Computed values

* PbCl2-type stannous chloride: r2SCAN+rVV10 magnetization M 0.00 μ_B/atom
* TaAl2Ge (space group I4/mmm): DFT-r2SCAN B0 143 GPa